Calculations on Au2Ga2S3Se (space group C2) with DFT-PBEsol (remark: without LO-TO splitting) yield an ω_max(Γ) of 344 cm^-1.